Simulation summary

When Ga diffusion within the Σ5 symmetric tilt grain boundary with (310) boundary plane and [001] tilt axis in fcc Rh is calculated with DFT (PBEsol) (remark: the same calculation in r2SCAN missed its lab check; may depend on the cell's width), the activation energy including any defect formation (along [001]) is 2.23 eV, the activation energy in the easiest direction minus the bulk's is -2.06 eV and the activation energy in the easiest direction minus the bulk's, plus the segregation energy is -2.41 eV.